{"formula": "Sr5O14P3", "sg": "P6_3/m, no. 176", "case": "at a temperature of 300 K", "xc": "r²SCAN", "median mean free path Λ of thermal energy carriers [nm]": 14, "median speed of heat-carrying phonons [km s⁻¹]": 2.9, "median lifetime of heat-carrying phonons [ps]": 5.1}
{"formula": "Ba3AlB3O9", "sg": "R-3, no. 148", "case": "at a temperature of 300 K", "xc": "r²SCAN", "median mean free path Λ of thermal energy carriers [nm]": 50, "median speed of heat-carrying phonons [km s⁻¹]": 3.0, "median lifetime of heat-carrying phonons [ps]": 14}
{"formula": "MgHgSn2P4", "sg": "I-4", "case": "at 600 K", "xc": "r2SCAN+rVV10", "median mean free path Λ of thermal energy carriers [nm]": 30, "median speed of heat-carrying phonons [km s⁻¹]": 1.8, "median lifetime of heat-carrying phonons [ps]": 14}
{"formula": "AuF", "sg": "Pnma, no. 62", "case": "at a temperature of 600 K", "xc": "r2SCAN+rVV10", "median mean free path Λ of thermal energy carriers [nm]": 10, "median speed of heat-carrying phonons [km s⁻¹]": 1.8, "median lifetime of heat-carrying phonons [ps]": 4.8}
{"formula": "ZnMg4O5", "sg": "C2/m, no. 12", "case": "at a temperature of 300 K", "xc": "r²SCAN", "median mean free path Λ of thermal energy carriers [nm]": 53, "median speed of heat-carrying phonons [km s⁻¹]": 5.0, "median lifetime of heat-carrying phonons [ps]": 11}
{"formula": "GdPS", "sg": "Pnma, no. 62", "case": "at a temperature of 600 K", "xc": "r²SCAN", "median mean free path Λ of thermal energy carriers [nm]": 17, "median speed of heat-carrying phonons [km s⁻¹]": 2.5, "median lifetime of heat-carrying phonons [ps]": 6.7}
{"formula": "Rb3CrCl6", "sg": "R-3c", "case": "at 300 K", "xc": "r2SCAN+U+rVV10", "median mean free path Λ of thermal energy carriers [nm]": 16, "median speed of heat-carrying phonons [km s⁻¹]": 1.6, "median lifetime of heat-carrying phonons [ps]": 9.2}
{"formula": "L10 PdMn", "sg": "P4/mmm, no. 123", "case": "at a temperature of 300 K", "xc": "r²SCAN", "median mean free path Λ of thermal energy carriers [nm]": 14, "median speed of heat-carrying phonons [km s⁻¹]": 2.2, "median lifetime of heat-carrying phonons [ps]": 7.0}
{"formula": "zinc-blende GeSi", "sg": "F-43m", "case": "at 300 K", "xc": "r²SCAN", "median mean free path Λ of thermal energy carriers [nm]": 890, "median speed of heat-carrying phonons [km s⁻¹]": 3.6, "median lifetime of heat-carrying phonons [ps]": 260}
{"formula": "Al2CO", "sg": "R-3m, no. 166", "case": "at a temperature of 600 K", "xc": "r²SCAN", "median mean free path Λ of thermal energy carriers [nm]": 5.8, "median speed of heat-carrying phonons [km s⁻¹]": 5.1, "median lifetime of heat-carrying phonons [ps]": 1.1}
{"formula": "IrAlF6", "sg": "R-3, no. 148", "case": "at a temperature of 600 K", "xc": "r²SCAN", "median mean free path Λ of thermal energy carriers [nm]": 23, "median speed of heat-carrying phonons [km s⁻¹]": 3.6, "median lifetime of heat-carrying phonons [ps]": 5.9}
{"formula": "SnHgCu2Te3S", "sg": "Cm, no. 8", "case": "at a temperature of 300 K", "xc": "r2SCAN+rVV10", "median mean free path Λ of thermal energy carriers [nm]": 60, "median speed of heat-carrying phonons [km s⁻¹]": 1.6, "median lifetime of heat-carrying phonons [ps]": 38}
{"formula": "TiMnO4", "sg": "P2_1/c, no. 14", "case": "at a temperature of 300 K", "xc": "r2SCAN+U", "median mean free path Λ of thermal energy carriers [nm]": 32, "median speed of heat-carrying phonons [km s⁻¹]": 4.6, "median lifetime of heat-carrying phonons [ps]": 5.8}
{"formula": "TbCl2F", "sg": "C2/c, no. 15", "case": "at a temperature of 600 K", "xc": "r²SCAN", "median mean free path Λ of thermal energy carriers [nm]": 4.7, "median speed of heat-carrying phonons [km s⁻¹]": 2.3, "median lifetime of heat-carrying phonons [ps]": 2.0}
{"formula": "BiFe2ScO6", "sg": "R3", "case": "at 300 K", "xc": "r2SCAN+U", "median mean free path Λ of thermal energy carriers [nm]": 60, "median speed of heat-carrying phonons [km s⁻¹]": 3.0, "median lifetime of heat-carrying phonons [ps]": 21}
{"formula": "Ge2TeSe", "sg": "Pm, no. 6", "case": "at a temperature of 300 K", "xc": "r2SCAN+rVV10", "median mean free path Λ of thermal energy carriers [nm]": 9.1, "median speed of heat-carrying phonons [km s⁻¹]": 1.6, "median lifetime of heat-carrying phonons [ps]": 5.5}